Calculated properties

compound	space group	case	functional	average electron effective mass [mₑ]
Cu2WS2Se2	-	sheet, -0.8% biaxial strain in its plane	DFT (LDA)	1.10
cubic strontium stannate	No. 221	-	GLLB-SC	0.24